{"compound": "hydroxylated (-111) surface of monoclinic HfO2 with terminal and bridging OH coverages of 2.3 and 2.3 nm⁻², respectively", "system": "reaction Ru(tmm)(CO)3 → RuC7H6O3* (in which the surface's O-H bond parts; Ru(tmm)(CO)3 = tricarbonyl(trimethylenemethane)ruthenium), 1.31 nm² cell", "method": "rev-vdW-DF2//r2SCAN+rVV10", "remark": "not checked against measurements", "energy of the adsorbed products relative to the separated reactants [eV]": -0.62}
{"compound": "W (110), bare", "system": "reaction CH3S* + H2O → MeSH + OH* at a full inhibitor layer of methanethiol (bound by MeSH → CH3S* + ½ H2; 8.1 per nm²), 1.48 nm² cell", "method": "r2SCAN+rVV10", "remark": "this method missed its lab check on layers' densities and losses; other bonds change too", "ΔE_rxn (separated reactants → separated products) [eV]": 0.71}
{"compound": "amorphous SiO2 after drying, with exposed, strained Si and a free OH coverage of 1.4 per nm²", "system": "reaction Ru(tmm)(CO)3 → Ru(tmm)(CO)2* + CO (Ru(tmm)(CO)3 = tricarbonyl(trimethylenemethane)ruthenium) at a full inhibitor layer of butanethiol (bound by BuSH → C4H9S* + H*; 0.7 per nm²), 1.45 nm² cell", "method": "HSE06-D3(BJ)//r2SCAN+rVV10", "remark": "not checked against measurements; one patch of a glass that a learned potential made; the slab has a lower form", "energy of the adsorbed products relative to the separated reactants [eV]": 0.74, "ΔE_rxn (separated reactants → separated products) [eV]": 0.98}
{"compound": "Cu (111), bare", "system": "reaction AlEt3 → AlEt2* + Et* (AlEt3 = triethylaluminium) at a full inhibitor layer of butanethiol (bound by BuSH → C4H9S* + ½ H2; 6.1 per nm²), 1.48 nm² cell", "method": "optB88-vdW//r2SCAN+rVV10", "remark": "not checked against measurements; a surface atom is drawn up, over an unknown barrier; includes a rearrangement of the surface; the inhibitors move aside, over an unknown barrier", "energy of the adsorbed products relative to the separated reactants [eV]": 1.09}
{"compound": "O-terminated TiN(111) with 1 ML O on the sites of the next N layer and H on 1/3 of the O atoms", "system": "reaction CoCp(CO)2 → Co(C5H5)(CO)* + CO (CoCp(CO)2 = dicarbonyl(cyclopentadienyl)cobalt), 0.93 nm² cell", "method": "optB88-vdW//r2SCAN+rVV10", "remark": "not checked against measurements", "ΔE_rxn (separated reactants → separated products) [eV]": 0.99}
{"compound": "β-Si3N4(0001) with 6.0 Cl and 6.0 NH per nm²", "system": "reaction N-H* + RuCp2 → N-Ru(C5H5)* + CpH (RuCp2 = bis(cyclopentadienyl)ruthenium), 1.50 nm² cell", "method": "rev-vdW-DF2//r2SCAN+rVV10", "remark": "not checked against measurements", "ΔE_rxn (separated reactants → separated products) [eV]": 3.11}
{"compound": "Ru (0001), bare", "system": "reaction AlH3(NMe3) → AlH2(NMe3)* + H* (AlH3(NMe3) = trihydrido(trimethylamine)aluminium) at a full inhibitor layer of (dimethylamino)trimethylsilane (bound by SiMe3(NMe2) → SiC5H14N* + ½ H2; 1.9 per nm²), less one molecule per cell,, 1.57 nm² cell", "method": "rev-vdW-DF2//r2SCAN+rVV10", "remark": "not checked against measurements", "energy of the adsorbed products relative to the separated reactants [eV]": -3.62}